Compound & Case & Functional & Remark & Isotropic ¹⁷⁷Hf hyperfine coupling a [MHz] & Axial ¹⁷⁷Hf hyperfine coupling b (A∥ = a + 2b) [MHz] \\
\hline
monoclinic HfO$_2$ & V$_\text{O}$–La$_\text{Hf}$, charge -2, spin 1/2, on the O site with 3 Hf at a mean 2.08 Å, about C1 symmetry, nucleus: Hf with 7 O at 2.05 to 2.24 Å, 3.53 Å from the atom with the most spin & DFT-HSE06 & hardly checked against measurements for such a metal; the orbital term is left out, and may be large; the isotropic part lacks core polarization & 14.6 & 0.58 \\